initially bare TiN(100), then modified (added O: 8.4 per nm²), recoil ejection of TiO from the surface, kick along the outward normal to the group TiO as a whole with ligands that it shared with its neighbours, which has 1 Ti-N, 3 Ti-O and 1 O-Ti bonds to the surface and whose Ti lies 0.25 Å below the highest atom, 0.71 nm² cell at 0 K by r2SCAN → length of its Ti-N bond to the surface (before the kick) 1.92 Å, mean length of its Ti-O bonds to the surface (before the kick) 1.95 Å, length of its O-Ti bond to the surface (before the kick) 1.79 Å, Ti-O bond length within the group (before the kick) 1.89 Å, total Bader charge of the group (before the kick) 1.09 e, Bader charge of the kicked Ti (before the kick) 2.17 e